We ran ωB97M-V//ωB97X-D3(BJ) on the gas-phase ion-pair formation e⁻ + SnH3(SiMe3) → SnH3⁻ + SiMe3⁺ + e⁻ (remark: not checked against measurements) and found that its thermodynamic threshold energy at 0 K is 7.18 eV.